| compound | space group | case | theory | remark | result |
|---|---|---|---|---|---|
| Li2CdSiSe2STe | Cm | +0.8% biaxial strain in the (001) plane | r²SCAN | without LO-TO splitting | ω_max(Γ) 487 cm⁻¹ |
| V4CN3 | Cmm2 | - | r²SCAN | - | bulk resistivity at room temperature 30.8 μΩ-cm |
| ScW | P4/nmm | - | r²SCAN | - | ρ_0λ within the basal plane 12.98 10⁻¹⁶ Ω m²; product of resistivity and electron mean free path along the c direction 35.36 10⁻¹⁶ Ω m² |
| AuAlS2 | R-3m | - | GGA-PBEsol | - | theoretical lowest direct band-gap energy E_dir 2.004 eV |